| compound | space group | system | method | result |
|---|---|---|---|---|
| RhTe<sub>6</sub>I<sub>3</sub> | R-3c | substitutional Ir impurity at the Rh site, substituted fraction x = 1/4 | r2SCAN+rVV10 | calculated widest DOS gap near the Fermi level E<sub>F</sub> 1.084 eV; calculated HOMO-LUMO gap 1.084 eV |
| Hf<sub>4</sub>AuZnC<sub>2</sub>(11-20) surface | P-6m2 | 8.1-Å-thick slab | HSE12s | electronic density of states near the Fermi level (within about 0.2 eV) 0.459 states/eV per atom |
| tetragonal MgAuCu2 | P4/mmm | neutral vacancy on the Au sublattice (V_Au), 32-atom cell, chemical potentials of the pure elements | r2SCAN+SOC | formation energy E<sub>f</sub> 1.59 eV |
| In4P3As | P3m1 | (11-20) surface, 10.5 Å film | r2SCAN+D3(BJ)-ATM | calculated smallest direct gap 1.541 eV |
| NbV<sub>2</sub>S<sub>6</sub> | P-31m | - | HSE06+D3(BJ) | electronic density of states near the Fermi level (within about 0.4 eV) 0.225 states/eV per atom; spin polarization around the Fermi energy 87.25 %; maximum site-projected spin moment 1.428 μ_B |
| ferroelectric LiTaO<sub>3</sub> | - | substitutional Nb impurity at the Li site, substituted fraction x = 1/8 | r2SCAN | unit-cell parameter a 5.149 Å; c-axis length 13.94 Å; average nearest-neighbor distance at the 6-coordinate dopant site 2.189 Å; volume change per atom 1.470 % |
| HfSiC<sub>2</sub>(0 1 0) surface | Pmc2<sub>1</sub> | 6.2-Å-thick slab | GW (G₀W₀@r2SCAN) | calculated smallest direct gap 1.652 eV |
| EuZn<sub>2</sub>SiGe | Cmcm | - | PBEsol+D3(BJ)+U | electronic density of states near the Fermi level (within about 0.4 eV) 0.292 states/eV per atom; spin polarization around the Fermi energy 11.87 %; maximum site-projected spin moment 6.720 μ_B |